Calculations on the Sr-Ni-Sn compound SrNi2Sn2 in I4/mmm, #139 with PBEsol+DMFT yield a largest paramagnetic-state d-shell local moment at long times of 0.066 Bohr magnetons, a maximum equal-time d-shell moment of 0.947 Bohr magnetons and a quasiparticle mass renormalization of 1.243.
With PBEsol+DMFT, we obtain for Ti4Mo5Al in P4/mmm a largest paramagnetic-state d-shell local moment at long times of 0.172 Bohr magnetons, a maximum equal-time d-shell moment of 1.789 Bohr magnetons and a quasiparticle mass renormalization of 1.149.
Calculations on the Fe-Co-Ni compound FeCoNi6 in Cmcm, #63 (+1% biaxial strain in the (010) plane, other dimensions held) with PBEsol+DMFT yield a largest paramagnetic-state d-shell local moment at long times of 2.574 Bohr magnetons and a maximum equal-time d-shell moment of 2.784 Bohr magnetons.
Calculations on the V-Au compound VAu in R-3m, #166 with PBEsol+DMFT yield a largest paramagnetic-state d-shell local moment at long times of 0.963 Bohr magnetons, a maximum equal-time d-shell moment of 2.253 Bohr magnetons and a quasiparticle mass renormalization of 1.863.
Calculations on the Mo-Au compound MoAu5 in P-62m, #189 (+2% biaxial strain in the (0001) plane, other dimensions held) with PBEsol+DMFT yield a largest paramagnetic-state d-shell local moment at long times of 1.335 Bohr magnetons, a maximum equal-time d-shell moment of 2.309 Bohr magnetons and a quasiparticle mass renormalization of 2.150.
With PBEsol+DMFT, we obtain for the Pt-Ir-Ni compound PtIrNi in P3m1, #156 (on the lattice of PtCoNi) a largest paramagnetic-state d-shell local moment at long times of 0.231 Bohr magnetons, a maximum equal-time d-shell moment of 1.046 Bohr magnetons and a quasiparticle mass renormalization of 1.266.
Calculations on the Fe-Co-Ni compound FeCoNi in P3m1, #156 (on the lattice of RuCoNi) with PBEsol+DMFT yield a largest paramagnetic-state d-shell local moment at long times of 1.903 Bohr magnetons, a maximum equal-time d-shell moment of 2.462 Bohr magnetons and a quasiparticle mass renormalization of 2.845.
With PBEsol+DMFT, we obtain for the Ta-Mo compound TaMo in Fd-3m, #227 a largest paramagnetic-state d-shell local moment at long times of 0.064 Bohr magnetons, a maximum equal-time d-shell moment of 1.749 Bohr magnetons and a quasiparticle mass renormalization of 1.039.
Calculations on Ru3Co4Sn2 in P-3m1 with PBEsol+DMFT (remark: not the ground state) yield a largest paramagnetic-state d-shell local moment at long times of 0.758 Bohr magnetons, a maximum equal-time d-shell moment of 1.613 Bohr magnetons and a quasiparticle mass renormalization of 1.806.
With PBEsol+DMFT, we obtain for the W-Mo-Cu-Al compound W3MoCu2Al10 in P4/mmm, #123 (+0.5% biaxial strain in the (001) plane) a largest paramagnetic-state d-shell local moment at long times of 0.104 Bohr magnetons, a maximum equal-time d-shell moment of 1.685 Bohr magnetons and a quasiparticle mass renormalization of 1.028.
Calculations on Mg5NiIn in P4/mmm (-1.5% biaxial strain in the (001) plane) with PBEsol+DMFT yield a largest paramagnetic-state d-shell local moment at long times of 0.000 Bohr magnetons, a maximum equal-time d-shell moment of 0.768 Bohr magnetons and a quasiparticle mass renormalization of 1.023.
With PBEsol+DMFT, we obtain for L12 Pd3V (+3% uniaxial strain along [001]) a largest paramagnetic-state d-shell local moment at long times of 1.768 Bohr magnetons, a maximum equal-time d-shell moment of 2.459 Bohr magnetons and a quasiparticle mass renormalization of 2.671.
With PBEsol+DMFT, we obtain for the Ti-W-Pt compound Ti2WPt3 in P3m1, #156 a largest paramagnetic-state d-shell local moment at long times of 0.269 Bohr magnetons, a maximum equal-time d-shell moment of 1.647 Bohr magnetons and a quasiparticle mass renormalization of 1.159.
With PBEsol+DMFT, we obtain for the dysprosium iridium ruthenium silicide Dy2IrRu3Si4 in C222, #21 a largest paramagnetic-state d-shell local moment at long times of 0.067 Bohr magnetons, a maximum equal-time d-shell moment of 1.419 Bohr magnetons and a quasiparticle mass renormalization of 1.056.
With PBEsol+DMFT, we obtain for LaPdAl in P-6m2 a largest paramagnetic-state d-shell local moment at long times of 0.008 Bohr magnetons, a maximum equal-time d-shell moment of 0.712 Bohr magnetons and a quasiparticle mass renormalization of 1.004.
Calculations on Fe8S4TeSe3 in I4mm with PBEsol+DMFT yield a largest paramagnetic-state d-shell local moment at long times of 0.371 Bohr magnetons, a maximum equal-time d-shell moment of 1.849 Bohr magnetons and a quasiparticle mass renormalization of 1.566.
Calculations on CsCrSb2S7 in C2 with PBEsol+DMFT yield a largest paramagnetic-state d-shell local moment at long times of 3.110 Bohr magnetons and a maximum equal-time d-shell moment of 3.319 Bohr magnetons.
With PBEsol+DMFT, we obtain for the lanthanum palladium platinum silicide La4PdPt3Si4 in P1, #1 (Cm order) a largest paramagnetic-state d-shell local moment at long times of 0.000 Bohr magnetons, a maximum equal-time d-shell moment of 0.739 Bohr magnetons and a quasiparticle mass renormalization of 1.001.
Calculations on CoAu2Pd in P4/mmm with PBEsol+DMFT yield a largest paramagnetic-state d-shell local moment at long times of 1.804 Bohr magnetons and a maximum equal-time d-shell moment of 1.930 Bohr magnetons.
Calculations on the Mn-Fe-Pt compound Mn2Fe5Pt in Imm2, #44 with PBEsol+DMFT (remark: not the ground state) yield a largest paramagnetic-state d-shell local moment at long times of 0.954 Bohr magnetons, a maximum equal-time d-shell moment of 2.065 Bohr magnetons and a quasiparticle mass renormalization of 1.708.
Calculations on Ni8Zn in I4/mmm (+1% uniaxial strain along [110]) with PBEsol+DMFT yield a largest paramagnetic-state d-shell local moment at long times of 0.275 Bohr magnetons, a maximum equal-time d-shell moment of 1.023 Bohr magnetons and a quasiparticle mass renormalization of 2.144.
With PBEsol+DMFT, we obtain for Nb3Si5C8 in P3m1 a largest paramagnetic-state d-shell local moment at long times of 0.107 Bohr magnetons, a maximum equal-time d-shell moment of 1.632 Bohr magnetons and a quasiparticle mass renormalization of 1.067.
With PBEsol+DMFT, we obtain for the Cr-Au-Mg compound CrAu4Mg3 in I4/mmm, #139 (remark: not the ground state) a largest paramagnetic-state d-shell local moment at long times of 4.284 Bohr magnetons and a maximum equal-time d-shell moment of 4.369 Bohr magnetons.
Calculations on NiZnSi6N6 in Fm-3m with PBEsol+DMFT yield a largest paramagnetic-state d-shell local moment at long times of 0.000 Bohr magnetons and a maximum equal-time d-shell moment of 0.745 Bohr magnetons.
Calculations on the Ca-Pd-In compound CaPdIn6 in P4/mmm, #123 with PBEsol+DMFT yield a largest paramagnetic-state d-shell local moment at long times of 0.004 Bohr magnetons, a maximum equal-time d-shell moment of 0.688 Bohr magnetons and a quasiparticle mass renormalization of 1.002.
Calculations on CaLaMn4As4 in P4/mmm with PBEsol+DMFT yield a largest paramagnetic-state d-shell local moment at long times of 3.470 Bohr magnetons and a maximum equal-time d-shell moment of 3.640 Bohr magnetons.
With PBEsol+DMFT, we obtain for the calcium lanthanum rhodium oxide CaLa2RhO6 in R-3, #148 a largest paramagnetic-state d-shell local moment at long times of 0.805 Bohr magnetons and a maximum equal-time d-shell moment of 1.403 Bohr magnetons.
With PBEsol+DMFT, we obtain for MnIrCoAl in P4222 a largest paramagnetic-state d-shell local moment at long times of 3.643 Bohr magnetons and a maximum equal-time d-shell moment of 3.794 Bohr magnetons.
With PBEsol+DMFT, we obtain for pyrolusite (MnO2) a largest paramagnetic-state d-shell local moment at long times of 2.897 Bohr magnetons and a maximum equal-time d-shell moment of 3.102 Bohr magnetons.
Calculations on Mn2GeSe4 in I-42m, #121 with PBEsol+DMFT yield a largest paramagnetic-state d-shell local moment at long times of 4.701 Bohr magnetons and a maximum equal-time d-shell moment of 4.733 Bohr magnetons.
Calculations on Fe in Fm-3m, #225 (+1.5% uniaxial strain along [111], other dimensions held) with PBEsol+DMFT yield a largest paramagnetic-state d-shell local moment at long times of 0.646 Bohr magnetons, a maximum equal-time d-shell moment of 1.932 Bohr magnetons and a quasiparticle mass renormalization of 1.942.
Calculations on the manganese palladium silicide MnPd5Si in P4/mmm, #123 (+3.6% biaxial strain in the (001) plane, other dimensions held) with PBEsol+DMFT yield a largest paramagnetic-state d-shell local moment at long times of 4.223 Bohr magnetons and a maximum equal-time d-shell moment of 4.292 Bohr magnetons.